Calculated properties

Q: What does PBEsol at r2SCAN's lattice give for a N–Ga defect pair (Nᵢ–Ga_Al) in 2H-AlN (net charge -3, C1 with pseudo-Cs symmetry)?
A: The shortest N–Al bond length at the defect is 1.795 Å.